ordered Ga0.875Al0.125P (P-4m2), point defect C_P (site 4 of 4), x_C = 6.25%; GGA-PBEsol; length of lattice vector a: 3.811 Å; c-axis length: 21.49 Å; average bond length at the dopant site (4 nearest neighbors): 2.008 Å; ΔV/V (per-atom volumes): -3.201 %
MgSiN2 (magnesium silicon nitride) (R3m); GGA-PBE; length of lattice vector a: 3.098 Å; c-axis length: 15.98 Å; mass density: 3.015 g/cm^3; mean nearest-neighbor separation: 1.794 Å; smallest interatomic separation: 1.645 Å [experiment: MgSiN2 (Pna21): density = 3.12 g/cm³ (X-ray density, X-ray powder diffraction)]
MgCdZnO3 (P3m1); GGA-PBEsol; length of lattice vector a: 3.099 Å; c-axis length: 7.704 Å; mass density: 6.481 g/cm^3; mean nearest-neighbor separation: 2.166 Å; smallest interatomic separation: 2.123 Å
SnSi3CGe3 (Pmm2); r²SCAN; length of lattice vector a: 3.756 Å; cell parameter along the b axis: 7.708 Å; c-axis length: 5.348 Å